Y2VO4(PO4) (space group I-4m2) by r²SCAN+U -> net spin moment 0.00 μ_B/atom
sodium cobalt fluoride Na3CoF6 (space group R-3) by r²SCAN+U -> net spin moment 0.00 μ_B/atom